Simulation summary

According to PBEsol, diffusion of the pair of substitutional W and a vacancy on Si sites along the Σ5 (310)[001] symmetric tilt grain boundary in fluorite NiSi2 (remark: not checked against measurements; the defect's lowest form includes an antisite, and might come apart) has a defect segregation energy, E_seg, from the NiSi2 bulk to the boundary (negative for attraction) of -0.73 eV.